Calculated properties

compound & space group & system & method & remark & result \\
\hline
B3Ga2MgTi & #164 & - & DFT-r2SCAN & - & density 4.82 g cm⁻³; E_coh 4.85 eV/atom; D(EF) 0.149 per eV per atom \\
CuO3V & #161 & - & r2SCANh & - & magnetization M 0.00 μ_B/atom \\
N6Nb2Ti3 & #164 & (0001) slab & PET-MAD, on structures that it relaxed and DFT didn't & on (0001), O next to Nb, H to N & dissociative adsorption energy of H2O with fragments on neighboring sites, relaxed and evaluated with a machine-learned potential -1.98 eV \\
CoLi2N & #191 & - & DFT-HSE06 & - & calculated band gap 0.65 eV \\
B8Ba24InO24Sb7 & #164 & - & DFT-r2SCAN & - & maximum local moment m_max 0.61 μB; magnetisation μ0M 0.00 T; min(E_non-FM) − EFM -3 meV per magnetic atom \\
NaMg2Hf3 & P-6m2 & - & r2SCAN+rVV10 & - & average volume per atom 23.5 Å3/atom \\
Tl2W3O12 & C2/c & - & r2SCAN+U & - & density 8.32 g cm⁻³; signed distance to the hull of all other phases (positive above) 64 meV atom⁻¹ \\
CaEu2Zn & #123 & (102) slab & DFT-r2SCAN & - & specific surface energy 0.65 J/m2 \\
Mg2N3Ti4 & #166 & - & DFT-r2SCAN & - & bulk modulus B0 134 GPa \\
CoMn3Si4 & #146 & - & DFT-r2SCAN & - & bulk modulus B0 186 GPa \\
As2CsGaLiRb & #57 & (100) slab & r2SCAN+rVV10 & about 0.4 eV more on a face of like energy & EA (semi-local DFT) 0.12 eV; semi-local DFT ionization potential (IP) 1.21 eV \\
BeCdTe2 & #33 & neutral cadmium vacancy (VCd), Cd-rich limit & r2SCAN+rVV10 & - & E_form 2.73 eV \\